We ran r²SCAN on an interstitial Fe atom in rutile germanium dioxide (in the lowest form on its migration path) (remark: not checked against measurements) and found that its relaxation volume (charge +2, Fermi level at the valence band top) is 14.0 Å³ and its relaxation volume (charge +2, Fermi level at the conduction band bottom) is 30.5 Å³.

We ran r²SCAN+rVV10 on the reaction Y(CO)* + 3 F* → Y vacancy + YF3(CO)(g) at a top Y atom (originally bonded to 8 F) on YF3(010) (1.66 nm² cell) (remark: not checked against measurements) and found that its desorption energy of the etch product is 6.48 eV.